We ran r2SCAN on trigonal GaAlBAs3 (P3m1) (at 10 GPa) and found that its volume is 18.0 A^3/atom. We ran AM05 on Sr2Ni3 (Immm) and found that its volume is 19.5 A^3/atom. We ran PBEsol on rhombohedral CdHg2Zn2S5 (R3m) and found that its volume is 22.7 A^3/atom. When triclinic SnHfSiGeO7 (P1) is calculated with optPBE-vdW, the volume is 13.6 A^3/atom. When monoclinic Bi2S2Se (C2/m) is calculated with r²SCAN+D3(BJ), the volume is 27.1 A^3/atom. We ran PET-MAD-S 1.6 (machine-learned potential) on rhombohedral CuGeAsS (R3m) and found that its volume is 20.2 A^3/atom. When tetragonal YOs2Al2B (P4/mmm) is calculated with HSE06, the volume is 15.8 A^3/atom. We ran LDA+SOC on trigonal FrAg3S2 (P-3m1) and found that its volume is 28.4 A^3/atom. We ran HSE06 on V5Cr (Cmmm) (remark: doubtful: it relaxed to a cell whose proportions differ from the given one's by over 8%) and found that its volume is 12.7 A^3/atom. When L21 TaNi2Al is calculated with r2SCAN, the volume is 13.1 A^3/atom. We ran TPSS on cubic CaZrZnGa (F-43m) and found that its volume is 20.4 A^3/atom. We ran PET-OMat-S (machine-learned potential) on Sn3Ge2SiN8 (R3m) (at 1.5 GPa) and found that its volume is 11.5 A^3/atom. When trigonal Ga3AlAsSb3 (P3m1) is calculated with r²SCAN+SOC, the volume is 27.5 A^3/atom. When cubic LiTiPtTl (F-43m) is calculated with MACE-MPA-0 (machine-learned potential), the volume is 16.4 A^3/atom. We ran r2SCAN on Sr4TeSe3 (P4/mmm) and found that its volume is 32.7 A^3/atom. We ran HSE06 on hexagonal Mn3Ge (P63/mmc) (uniaxial strain ε = -0.75% along [0001]) and found that its volume is 16.5 A^3/atom. We ran r2SCAN on monoclinic AlScN2 (C2/m) and found that its volume is 9.9 A^3/atom. We ran PBEsol on orthorhombic LaYPtPd (Amm2) and found that its volume is 22.9 A^3/atom. We ran MACE-MPA-0 (machine-learned potential) on trigonal In3Al3Sb2As4 (P3m1) and found that its volume is 28.6 A^3/atom. We ran r²SCAN+rVV10 on monoclinic W2SnSeS4Te (Cm) and found that its volume is 22.1 A^3/atom. We ran r²SCAN+rVV10 on monoclinic K2SrPb2Se4 (C2/m) and found that its volume is 32.2 A^3/atom. We ran PET-OMat-S (machine-learned potential) on HfTe (P-6m2) (at 8 GPa) and found that its volume is 22.1 A^3/atom. We ran r2SCAN on rhombohedral Pb4MgSe2Te3 (R3m) and found that its volume is 30.9 A^3/atom. We ran SevenNet-0 (machine-learned potential) on orthorhombic BaSrFe2Rh2P4 (C222) and found that its volume is 18.7 A^3/atom.